First-principles data

first saddle point for oxidation of the Zn-S bond of Zn(OH)(H2O)2-SH, a cluster model of ZnS, by Br2 in water, 3 further explicit waters, etchant at 1 mol/L, multistep oxidation; at this point: S-Br forms / B3LYP-D4/C-PCM / Zn–S distance to the leaving group: 2.287 Å / imaginary frequency (absolute value): 81 cm^-1